Calculated properties

Sc3Ge2S [Immm]
functional: DFT-r2SCAN
σ_abs/V for a small spherical nanoparticle in water at λ = 400–700 nm: 18 μm²/μm³
σ_abs/V for a small spherical nanoparticle in water at λ = 700–1350 nm: 8.5 μm²/μm³

Hg₂AsF₆ [#12]
functional: r²SCAN+rVV10
σ_abs/V for a small spherical nanoparticle in water at λ = 400–700 nm: 36 μm²/μm³
σ_abs/V for a small spherical nanoparticle in water at λ = 700–1350 nm: 0.52 μm²/μm³

In₆Ga₇ [#166]
functional: DFT-r2SCAN
σ_abs/V for a small spherical nanoparticle in water at λ = 400–700 nm: 2.6 μm²/μm³
σ_abs/V for a small spherical nanoparticle in water at λ = 700–1350 nm: 0.67 μm²/μm³

Y₈CSe₃S₄ [#166]
functional: DFT-r2SCAN
σ_abs/V for a small spherical nanoparticle in water at λ = 400–700 nm: 34 μm²/μm³
σ_abs/V for a small spherical nanoparticle in water at λ = 700–1350 nm: 11 μm²/μm³